{"compound": "iron aluminum germanide (Fe₂Al₅Ge₃)", "space_group": "P1", "method": "r2SCAN", "D_calc [g cm⁻³]": 5.02, "atomization energy per atom [eV atom⁻¹]": 3.90, "density of states at the Fermi energy [per eV per atom]": 0.335}
{"compound": "CoGeMoSe₆", "space_group": "P1", "method": "r2SCAN+rVV10", "D_calc [g cm⁻³]": 5.59, "ΔE vs. competing phases [meV/atom]": 71, "atomization energy per atom [eV atom⁻¹]": 3.88, "density of states at the Fermi energy [per eV per atom]": 0.24}
{"compound": "scandium zirconium oxide (Sc₂ZrO₅)", "space_group": "P1̄", "method": "r2SCAN", "D_calc [g cm⁻³]": 4.60, "ΔE vs. competing phases [meV/atom]": 65, "atomization energy per atom [eV atom⁻¹]": 7.24}
{"compound": "intermetallic CaIn", "space_group": "Pm3̄m", "method": "r2SCAN", "D_calc [g cm⁻³]": 4.55, "atomization energy per atom [eV atom⁻¹]": 2.82, "density of states at the Fermi energy [per eV per atom]": 0.425}
{"compound": "lithium manganese tin oxide (Li₄Mn₃Sn₂O₉)", "space_group": "P6₃cm", "method": "r2SCAN+U", "D_calc [g cm⁻³]": 4.82, "ΔE vs. competing phases [meV/atom]": 40}
{"compound": "CrAuAl2", "space_group": "P-1", "method": "r2SCAN", "D_calc [g cm⁻³]": 7.89, "ΔE vs. competing phases [meV/atom]": 154, "atomization energy per atom [eV atom⁻¹]": 3.73, "density of states at the Fermi energy [per eV per atom]": 0.31}
{"compound": "AlMn₂NiLi₂O₈", "space_group": "C2/m", "method": "r2SCAN+U", "D_calc [g cm⁻³]": 4.25, "ΔE vs. competing phases [meV/atom]": 3}
{"compound": "YScTe3", "space_group": "P2/m", "method": "r2SCAN+rVV10", "D_calc [g cm⁻³]": 5.35, "ΔE vs. competing phases [meV/atom]": 11, "atomization energy per atom [eV atom⁻¹]": 4.77}
{"compound": "Y₃GeTaCl₅", "space_group": "I4̄m2", "method": "r2SCAN+rVV10", "D_calc [g cm⁻³]": 5.02, "ΔE vs. competing phases [meV/atom]": 362, "atomization energy per atom [eV atom⁻¹]": 4.90, "density of states at the Fermi energy [per eV per atom]": 0.24}
{"compound": "VSr₂O₄F", "space_group": "Pna2₁", "method": "r2SCAN", "D_calc [g cm⁻³]": 4.12, "ΔE vs. competing phases [meV/atom]": 63, "atomization energy per atom [eV atom⁻¹]": 5.86}
{"compound": "Cu₃SiO₅", "space_group": "Cmmm", "method": "r2SCAN", "D_calc [g cm⁻³]": 4.63, "ΔE vs. competing phases [meV/atom]": 86, "atomization energy per atom [eV atom⁻¹]": 4.83}
{"compound": "yttrium zinc tantalum nitride (Y₂Zn₂TaN₅)", "space_group": "P1", "method": "r2SCAN", "D_calc [g cm⁻³]": 6.94, "ΔE vs. competing phases [meV/atom]": 40, "atomization energy per atom [eV atom⁻¹]": 5.47}
{"compound": "Ga5C4", "space_group": "P-1", "method": "r2SCAN", "D_calc [g cm⁻³]": 5.02, "ΔE vs. competing phases [meV/atom]": 82, "atomization energy per atom [eV atom⁻¹]": 4.88, "density of states at the Fermi energy [per eV per atom]": 0.21}
{"compound": "Pd₄AgNa₇Te₇Se", "space_group": "Cm", "method": "r2SCAN+rVV10", "D_calc [g cm⁻³]": 5.42, "atomization energy per atom [eV atom⁻¹]": 3.17}
{"compound": "titanium iridium oxide (TiIr₂O₆)", "space_group": "P2₁/c", "method": "r2SCAN", "D_calc [g cm⁻³]": 9.21, "ΔE vs. competing phases [meV/atom]": 40, "atomization energy per atom [eV atom⁻¹]": 5.70, "density of states at the Fermi energy [per eV per atom]": 0.32}
{"compound": "platinum iridium oxide (Pt₂IrO₆)", "space_group": "Pnnm", "method": "r2SCAN", "D_calc [g cm⁻³]": 11.66, "ΔE vs. competing phases [meV/atom]": 21, "atomization energy per atom [eV atom⁻¹]": 4.66, "density of states at the Fermi energy [per eV per atom]": 0.05}
{"compound": "Hg₃BiSeS₃Br", "space_group": "P2₁3", "method": "r2SCAN+rVV10", "D_calc [g cm⁻³]": 6.74, "ΔE vs. competing phases [meV/atom]": 152, "atomization energy per atom [eV atom⁻¹]": 2.25}
{"compound": "YScMnNiIr", "space_group": "P2/c", "system": "no spin", "method": "r2SCAN", "D_calc [g cm⁻³]": 8.38, "atomization energy per atom [eV atom⁻¹]": 4.95, "density of states at the Fermi energy [per eV per atom]": 1.099}
{"compound": "bismuth vanadate", "space_group": "P4/nbm", "method": "r2SCAN", "D_calc [g cm⁻³]": 7.11, "atomization energy per atom [eV atom⁻¹]": 5.11, "measured": "BiVO4 (pucherite, Pbcn): density = 6.57 g/cm³"}
{"compound": "BaCr2RuO6", "space_group": "Cmcm", "method": "r2SCAN+U", "D_calc [g cm⁻³]": 5.14, "ΔE vs. competing phases [meV/atom]": 37}
{"compound": "CoGaNbS4", "space_group": "P2/m", "method": "r2SCAN+rVV10", "D_calc [g cm⁻³]": 4.84, "ΔE vs. competing phases [meV/atom]": 63, "atomization energy per atom [eV atom⁻¹]": 4.77, "density of states at the Fermi energy [per eV per atom]": 0.10}
{"compound": "zirconium nitride (Zr₈N₉)", "space_group": "Cmcm", "method": "r2SCAN", "D_calc [g cm⁻³]": 6.87, "atomization energy per atom [eV atom⁻¹]": 7.10, "density of states at the Fermi energy [per eV per atom]": 0.202}
{"compound": "yttrium palladium germanide (YPdGe)", "space_group": "Pnma", "method": "r2SCAN", "D_calc [g cm⁻³]": 7.62, "ΔE vs. competing phases [meV/atom]": 15, "atomization energy per atom [eV atom⁻¹]": 5.07, "density of states at the Fermi energy [per eV per atom]": 0.45}
{"compound": "magnesium manganese carbide (MgMn₂C)", "space_group": "P6₃/mmc", "method": "r2SCAN", "D_calc [g cm⁻³]": 4.73, "ΔE vs. competing phases [meV/atom]": 56, "atomization energy per atom [eV atom⁻¹]": 3.95, "density of states at the Fermi energy [per eV per atom]": 0.42}